Computed values

* Hf3N in R-3c, No. 167: SevenNet-l3i5 (machine-learned potential) Hill-averaged shear modulus GH 48.47 GPa, VRH Young's modulus 130.0 GPa, C11 193.6 GPa, C12 95.63 GPa, C13 108.4 GPa, C33 220.5 GPa
* MgCd2Ga in Cmcm, No. 63: r²SCAN (remark: doubtful: it includes the strain energy of another functional's geometry) formation energy -0.01 eV atom⁻¹
* Pt2AgGa in P4/mmm, No. 123: WC electronic density of states near the Fermi level (within about 0.4 eV) 0.251 states/eV per atom
* post-perovskite CaIrO3: OFR2 (remark: doubtful: it includes the strain energy of another functional's geometry) formation energy -1.80 eV atom⁻¹
* Ta3FeNi in Cmmm, No. 65, m/n superlattice, m = 1, n = 1: PBEsol+DMFT largest local d moment surviving at long times in the paramagnet 1.062 μ_B, largest instantaneous d-electron local moment 2.001 μ_B, mass enhancement m*/m 1.845
* PdPtNi6 in P-3m1, 2 + 2 superlattice: r²SCAN formation energy 0.00 eV atom⁻¹
* PuRh3B2 in P6/mmm, No. 191: WC electronic density of states near the Fermi level (within about 0.4 eV) 1.104 states/eV per atom, spin polarization near the Fermi level 69.66 %, largest on-site spin moment 4.897 μ_B
* ordered Mo0.5W0.5Al5 in P321, No. 150, m/n superlattice, m = 2, n = 2: HSE06 formation energy -0.23 eV atom⁻¹
* CdZn2BiSb in P3m1, 3 + 3 superlattice: LDA (remark: doubtful: it includes the strain energy of another functional's geometry) formation energy 0.22 eV atom⁻¹
* β1-Ni3Si: PBEsol formation energy -0.52 eV atom⁻¹; vs expt.: formation enthalpy -35.5 kcal/mol, or -0.385 eV/atom (298 K)
* NaCl-type ZnSe: LDA electronic density of states near the Fermi level (within about 0.4 eV) 0.336 states/eV per atom
* CaPdAlGe in R3m, No. 160: RPA@r2SCAN formation energy -0.59 eV atom⁻¹
* Ti2Cu5Ni5 in Pmmm, No. 47, m/n superlattice, m = 1, n = 1: r²SCAN average distance between Cu and its 12 nearest neighbours 2.543 Å
* ordered Cs0.5Rb0.5CdSb in P4mm, No. 99: PBEsol C33 25.27 GPa, C44 6.60 GPa, maximum phonon frequency at Γ (simulation cell) 139.7 cm⁻¹, VRH Poisson's ratio 0.276, isotropic aggregate VP 2.463 km/s, polycrystalline transverse sound velocity 1.370 km/s
* MgLa2CN in Cmmm, 1 + 1 superlattice: r²SCAN V/N 20.3 Å³/atom
* orthorhombic SrCuO2: PBEsol V/N 14.0 Å³/atom